DFT results

- O vacancy near the interface of monoclinic-phase HfO2(001) on an amorphous SiO2 layer, 1.7 Å into monoclinic HfO2 from interface 2, site bonded to 3 Hf: HISS (remark: one site in one model; a metastable level in HSE06; the same calculation in HSE06 missed its lab check) ε(0/-1) − E_VBM (monoclinic HfO2) 6.36 eV, ε(-1/-2) − E_VBM (monoclinic HfO2) 6.28 eV